tetragonal Sn2Pb4SiO8 (I-4m2, No. 119)
functional: MACE-MPA-0+D3(BJ) (machine-learned potential)
maximum zone-centre phonon frequency ω_max of the modelled cell: 802.0 1/cm

orthorhombic Ag2InF5 (Immm, No. 71)
functional: optPBE-vdW
average volume per atom: 15.8 Å³/atom